First-principles data

* freestanding ZrO$_{2}$ membrane with (100) faces and 8 cation layers, derived from the tetragonal P42/nmc polymorph, indexed on a 3.6 × 3.6 × 5.2 Å cell, with 1 × (O replaced by NH) on each face per 37 Å² cell: LDA on r²SCAN+rVV10 geometries (remark: not checked against measurements) relative energy of the parent bulk polymorph, referenced to bulk monoclinic P21/c 54.7 meV per cation
* free-standing (111) slab of nonpolar orthorhombic (Pbcn) HfO$_{2}$ with 5 cation layers, indexed on a 4.9 × 5.7 × 5.2 Å cell, with 2 × (O replaced by NH) on each face per 48 Å² cell: LDA on r²SCAN+rVV10 geometries (remark: not checked against measurements) relative energy of the parent bulk polymorph, referenced to bulk monoclinic P21/c 184.9 meV per cation
* free-standing Hf$_{0.5}$Zr$_{0.5}$O$_{2}$ slab (parent phase: polar orthorhombic Pca21, orientation: (001), cation layers: 2), polar axis c, Hf and Zr in alternate planes, with 1 × (F⁻ added on the positive face and O replaced by F on the negative face) per 26 Å² cell: one-shot HSE06 on r²SCAN+rVV10 orbitals and geometries (remark: not checked against measurements) relative energy of the parent bulk polymorph, referenced to bulk monoclinic P21/c 66.7 meV per cation